DFT-r2SCAN predicts that Zr2V2Rh in I4/mmm has a net magnetic moment of 0.0 μB/atom.
DFT-r2SCAN predicts that LaCoPdAs₂ in P4/nmm, #129 has a net magnetic moment of 0.0 μB/atom.
DFT-r2SCAN predicts that NiRh₄ in R-3m, #166 has a net magnetic moment of 0.2 μB/atom.
r2SCAN+rVV10 predicts that Rb2PaI2Cl4 in I4/mmm has a net magnetic moment of 0.0 μB/atom.
DFT-r2SCAN gives Y3Fe7B2 in R-3m a net magnetic moment of 0.0 μB/atom.
DFT-r2SCAN predicts that HfNiRhIn in F-43m, #216 has a net magnetic moment of 0.0 μB/atom.
DFT-r2SCAN gives La₂PdRhO₆ in C2/m, #12 a net magnetic moment of 0.0 μB/atom.
r2SCAN+rVV10 predicts that Eu₂(C₄O₄)₂(C₂O₄)·4H₂O in P2₁/c, #14 has a net magnetic moment of 0.2 μB/atom.
DFT-r2SCAN gives Ti₆NbIn₅ in Cmmm, #65 a net magnetic moment of 0.0 μB/atom.
DFT-r2SCAN predicts that Y2Co2Ga in C2/c has a net magnetic moment of 0.0 μB/atom.
DFT-r2SCAN gives TaMn₈Ru₃ in P3m1, #156 a net magnetic moment of 0.0 μB/atom.
r2SCAN+U gives Ag₂CrO₂(PO₄) in C2/m, #12 a net magnetic moment of 0.1 μB/atom.
DFT-r2SCAN gives Co₂Pt in I4/mmm, #139 a net magnetic moment of 1.4 μB/atom.
r2SCAN+rVV10 predicts that NaLiNbCl6 in P-31c has a net magnetic moment of 0.1 μB/atom.
r2SCAN+rVV10 predicts that Cs₂NpAt₆ in Fm-3m, #225 has a net magnetic moment of 0.0 μB/atom.
r2SCAN+rVV10 gives Ag₄CuCl₇ in Cm, #8 a net magnetic moment of 0.1 μB/atom.
DFT-r2SCAN predicts that Y₂ScNi in Imm2, #44 has a net magnetic moment of 0.0 μB/atom.
r2SCAN+U gives AcNbVO₆ in C2, #5 a net magnetic moment of 0.1 μB/atom.
DFT-r2SCAN predicts that BaAuAl₂ in R-3m, #166 has a net magnetic moment of 0.2 μB/atom.
r2SCAN+U gives Al₃CrO₆ in R3, #146 a net magnetic moment of 0.0 μB/atom.
DFT-r2SCAN predicts that Sc₄CoPt₃ in Pmmm, #47 has a net magnetic moment of 0.0 μB/atom.
r2SCAN+rVV10 predicts that Tl3In3USe8 in R-3m has a net magnetic moment of 0.0 μB/atom.
DFT-r2SCAN gives MnAlCr₂Se₆ in R3, #146 a net magnetic moment of 1.0 μB/atom.
r2SCAN+U gives Ce₂OCl₃ in C2/m, #12 a net magnetic moment of 0.0 μB/atom.